r2SCAN+rVV10 predicts that Cmcm YGe3(010) on F-43m BAs(110), fit 3 (remark: this method failed a lab check: work of separation) has a W_sep of 1.88 J m⁻².
r2SCAN+rVV10 predicts that LiOH(001) [P4/nmm]/BaO(100) [Fm-3m] has a W_sep of 0.654 J m⁻², a minimum atom–atom distance between film and substrate of 1.62 Å and an interface dipole (ID) of -0.404 eV.
r2SCAN+rVV10 predicts that TaNi2(001) [I4/mmm]/GaN(10-10) [P63mc] (remark: this method failed a lab check: work of separation) has a W_sep of 2.78 J m⁻².
r2SCAN+rVV10 gives C2/m Al2O3(100) on F-43m GaAs(110), fit 2 a W_sep of 0.302 J m⁻², a minimum atom–atom distance between film and substrate of 3.05 Å and an interface dipole (ID) of 0.368 eV.